formula; space group; functional; average distance between Rb and its 4 nearest neighbours [Å]
ordered Rb2.5K1.5ThSe4; P1; hybrid DFT (HSE06); 3.363